Relaxed structures from a DFT study of the reaction Si2H6* + I* → SiH3SiH2* + HI* on Si-terminated NbSi2(10-12) precovered with 5.2 I per nm²

They can include metastable forms and reference structures, such as a clean host or a free molecule. Learned potentials proposed many of the starting structures, and made any amorphous part.

A slab (I8Nb27Si60), relaxed in rev-vdW-DF2 with the first 45 atoms held:
95
Lattice="14.3393 0 0 -4.658 10.7008 0 0 0 27.5" pbc="T T F"
Si 10.837 1.617 6
Si 6.56 2.243 6.037
Si -0.275 5.184 6
Si 9.787 5.81 6.037
Si 2.952 8.751 6
Si -1.325 9.377 6.037
Si 13.782 0.504 6.487
Si 2.67 4.071 6.487
Si 5.897 7.638 6.487
Nb 8.364 0.541 6.881
Si 4.105 1.081 6.863
Nb 11.592 4.108 6.881
Si 7.332 4.648 6.863
Nb 0.479 7.674 6.881
Si 10.559 8.215 6.863
Nb 0.284 2.986 7.313
Nb 3.511 6.553 7.313
Nb 6.738 10.12 7.313
Nb 1.702 0.082 7.744
Nb 4.929 3.648 7.744
Nb 8.156 7.215 7.744
Si 9.119 3.031 7.763
Si -1.993 6.598 7.763
Si 1.234 10.165 7.763
Si 12.238 1.901 8.138
Si 1.126 5.468 8.138
Si 4.353 9.035 8.138
Si 6.803 2.023 8.588
Si 2.526 2.649 8.626
Si 10.03 5.59 8.588
Si 5.753 6.216 8.626
Si -1.082 9.157 8.588
Si 8.981 9.783 8.626
Si 9.748 0.911 9.076
Si -1.364 4.478 9.076
Si 1.863 8.045 9.076
Nb 4.331 0.947 9.47
Si 0.071 1.487 9.451
Nb 7.558 4.514 9.47
Si 3.298 5.054 9.451
Nb 10.785 8.081 9.47
Si 6.525 8.621 9.451
Nb 10.589 3.393 9.901
Nb -0.523 6.96 9.901
Nb 2.704 10.526 9.901
Nb 11.996 0.515 10.304
Si 5.087 3.443 10.293
Nb 0.891 4.086 10.281
Si 8.33 7.012 10.302
Nb 4.11 7.643 10.307
Si -2.782 10.569 10.309
Si 8.249 2.267 10.716
Si 11.481 5.859 10.71
Si 0.36 9.401 10.704
Si 12.84 3.026 11.117
Si 1.738 6.643 11.148
Si 4.94 10.147 11.122
Si 2.621 2.399 11.162
Si 5.838 5.982 11.174
Si 9.072 9.532 11.154
Si 5.827 1.3 11.589
Si 9.042 4.83 11.612
Si -2.076 8.368 11.681
Nb 0.292 1.384 12.11
Nb 3.513 4.937 12.095
Nb 6.749 8.505 12.087
Si 2.564 9.028 12.242
Si 10.476 1.932 12.258
Si -0.639 5.496 12.284
Nb 3.359 0.194 12.402
Nb 6.564 3.777 12.369
Nb 9.797 7.332 12.393
Si 12.272 0.408 12.945
Si 4.241 2.56 12.936
Si 1.154 3.903 12.87
Nb 11.197 4.483 12.892
Si 7.461 6.147 12.924
Nb 0.114 8.022 12.878
Si -3.648 9.714 12.915
Nb 7.954 0.884 12.966
Si 4.323 7.489 12.961
Si -1.159 3.067 13.526
Si 8.817 3.228 13.524
Si 5.324 10.155 13.507
Si 1.002 10.388 13.571
Si 1.823 6.233 13.705
Si -2.239 6.853 13.748
I 1.743 0.798 14.814
I 5.003 4.31 14.788
I 8.164 8.078 14.752
I 9.898 4.352 15.503
I 0.615 8.975 15.661
I 7.661 1.196 15.832
I 1.654 5.4 16.156
I -2.624 7.404 16.256
